DFT results

SiO2 (space group Ima2), neutral oxygen vacancy defect (site 2 of 3), 36-atom host supercell, Si-rich regime / PET-OMat-S (machine-learned potential) / E_form 1.2 eV
InAlO3 (space group P63/mmc), neutral interstitial oxygen, 30-atom supercell, referenced to the pure elements / MACE-MPA-0 (machine-learned potential) (remark: doubtful) / E_form 1.8 eV
Ca3SnSe4 (space group Pmmm), neutral tin on the selenium site (site 3 of 3), 32-atom supercell, referenced to the pure elements / r2SCAN / E_form 4.2 eV
Ti2Pt2AlAs (space group Pmn21), neutral aluminum on the titanium site (next to 2 Al, 3 As, 6 Pt and 4 Ti), 24-atom supercell, referenced to the pure elements / PBE (remark: doubtful: it includes the strain energy of another functional's geometry) / E_form 2.0 eV
Re2Al (space group I4/mmm), neutral Al vacancy, 27-atom cell, Al-rich / PBEsol / E_form 3.3 eV
In3Ga2AlN6 (space group Cm), neutral gallium vacancy defect (site 1 of 2), 36-atom supercell, referenced to the pure elements / PBE / E_form 6.9 eV
Ta6CN2 (space group P312), neutral carbon on the nitrogen site (site 1 of 2), 27-atom supercell, referenced to the pure elements / PBEsol / E_form 1.3 eV
B2NP (space group P3m1), neutral phosphorus on the nitrogen site, 36-atom supercell, referenced to the pure elements / PBE / E_form 0.1 eV
ZnCd2SSe2 (space group Cm), neutral zinc vacancy defect, 30-atom supercell, referenced to the pure elements / PET-OMat-S (machine-learned potential) / E_form 3.4 eV
Cu7Ni (space group Fm-3m), neutral nickel on the copper site (next to 12 Cu), 32-atom host supercell, Ni-rich regime / PBEsol / E_form 0.1 eV
Au5CuSn6 (space group P-3m1), neutral tin vacancy defect (site 1 of 3), 36-atom supercell, referenced to the pure elements / r²SCAN+rVV10 (remark: doubtful) / E_form 1.3 eV
TiRhCu2Al8 (space group P422), neutral Cu vacancy (site 1 of 2), 24-atom cell, from the pure elements / MACE-MPA-0 (machine-learned potential) / E_form 1.5 eV
Pb4TeSe3 (space group Pm-3m), neutral tellurium vacancy defect, 32-atom supercell, referenced to the pure elements / r²SCAN+rVV10 / E_form 1.9 eV
Mo4SSeTe6 (space group P3m1), neutral sulfur on the molybdenum site (site 4 of 4), 36-atom supercell, referenced to the pure elements / SevenNet-l3i5 (machine-learned potential) (remark: doubtful: it includes the strain energy of another functional's geometry) / E_form 3.3 eV
CoPtNi (space group P3m1), neutral nickel on the cobalt site, 27-atom supercell, referenced to the pure elements / MACE-MPA-0 (machine-learned potential) / E_form 0.0 eV
NbC (space group I4/mmm), neutral O interstitial, under -0.8% of biaxial strain in the (001) plane, 32-atom cell, Nb-rich / PBEsol / E_form 2.1 eV
Ru3IrNi2Al6 (space group P4mm), neutral aluminum on the nickel site (site 2 of 2), 24-atom supercell, referenced to the pure elements / PBE (remark: doubtful: it includes the strain energy of another functional's geometry) / E_form 1.4 eV
SnZnSeTe (space group R3m), neutral tellurium on the tin site, 28-atom supercell, referenced to the pure elements / r²SCAN+rVV10 (remark: doubtful: it includes the strain energy of another functional's geometry) / E_form 1.3 eV
Al4PAs3 (space group Amm2), neutral interstitial aluminum, 64-atom supercell, referenced to the pure elements / revTPSS (remark: doubtful: it includes the strain energy of another functional's geometry) / E_form 3.2 eV
Ca4Al6O13 (space group I-43m), neutral O vacancy (4-fold site), 46-atom cell, from the pure elements / LDA (remark: doubtful: it includes the strain energy of another functional's geometry) / E_form 5.8 eV
Sr2PtAgAs2 (space group P-6m2), neutral platinum vacancy defect, 24-atom supercell, referenced to the pure elements / PBEsol / E_form 0.9 eV
alpha-Si3N4, neutral nitrogen vacancy defect (site 4 of 4), 28-atom host supercell, Si-rich regime / PBE (remark: doubtful: it includes the strain energy of another functional's geometry) / E_form 3.8 eV
WMo3Se6Te2 (space group P3m1), neutral tellurium on the selenium site (site 3 of 6), 36-atom supercell, referenced to the pure elements / PET-OMat-S (machine-learned potential) (remark: doubtful: it includes the strain energy of another functional's geometry) / E_form 0.7 eV
Hf5Ga3 (space group P63/mcm), neutral Ga interstitial, 32-atom cell, Ga-rich / MS2 (remark: doubtful: it includes the strain energy of another functional's geometry) / E_form 0.1 eV